Q: What does HISS give for ordered In0.6Ga0.2Al0.2Sb(100) (space group Imm2) (9.0 Å film)?
A: The electron affinity is 3.79 eV.

Q: What does PBEsol give for the V_As^0 defect in a sheet of Sb2AsS2 (30-atom cell, from the pure elements)?
A: The defect formation enthalpy ΔHf is 1.19 eV.

Task: estimate the CHGNet 0.3.0 (machine-learned potential) result for the (11-20) surface of CoCuO3 (space group R-3) (7.2 Å film).
Answer: E_surf 0.48 J/m²

Q: What does HSE06 give for Nb8Ni (space group I4/mmm)?
A: The calculated energy gap is 0.00 eV.

Q: What does SOGGA give for Sc8Ta(001) (space group I4/mmm) (4.5 Å film) (remark: doubtful: it includes the strain energy of another functional's geometry)?
A: The E_surf is 1.27 J/m².

Q: What does HSE06 give for a neutral Ga vacancy in RaGaAs (space group P3m1) (27-atom cell)?
A: The calculated widest DOS gap near the Fermi level EF is 0.448 eV and the calculated energy gap between occupied and unoccupied states is 0.000 eV.

Q: What does WC give for the (11-20) surface of Hg2Zn2SeTe3 (space group P3m1) (4.4 Å film) (remark: doubtful: it includes the strain energy of another functional's geometry)?
A: The E_surf is 0.24 J/m².

Q: What does SevenNet-l3i5 (machine-learned potential) give for Zr3IrNi2Zn3 (space group P-62m)?
A: The lowest zone-center optical phonon frequency (negative if imaginary) is 77.58 1/cm.

Q: What does LDA give for LiYbPb (space group P-6m2) (remark: doubtful: it includes the strain energy of another functional's geometry)?
A: The formation enthalpy is -0.51 eV/atom.

Q: What does r2SCAN give for Sc7TaPt2Pd4Zn2 (space group R3m) (far pair)?
A: The density of states within about 0.4 eV of the Fermi energy is 0.677 states/eV per atom.

Q: What does PBEsol+SOC give for a two-dimensional crystal of TiMnS4 (space group P2/m) (2 layers)?
A: The density of states within about 0.2 eV of the Fermi energy is 0.216 states/eV per atom, the max. atomic spin moment ms is 2.757 Bohr magnetons and the maximum magnitude of the site-projected orbital moment is 0.004 Bohr magnetons.

Q: What does r2SCAN+D3(BJ) give for V5Si(100) (space group Cmmm) (6.1 Å film)?
A: The E_surf is 3.23 J/m².

Q: What does r2SCAN+D3(BJ) give for a two-dimensional crystal of VSnPtSe6 (space group Cm) (2 layers)?
A: The max. atomic spin moment ms is 1.363 Bohr magnetons.

Q: What does vdW-DF3-opt1 give for the (100) surface of MgZn2Se3 (space group I-4m2) (10.1 Å film) (remark: doubtful: it includes the strain energy of another functional's geometry)?
A: The E_surf is 0.53 J/m².

Q: What does HSE06 give for the (100) surface of Cu2NiO3 (space group Pmmn) (3.9 Å film) (remark: not the ground state)?
A: The valence band maximum below the vacuum level is 5.55 eV.

Q: What does PBEsol give for the Zr_Hf defect in TlCuHfS3 (space group Cmcm) (1 in 6)?
A: The calculated widest DOS gap near the Fermi level EF is 0.650 eV and the calculated energy gap between occupied and unoccupied states is 0.650 eV.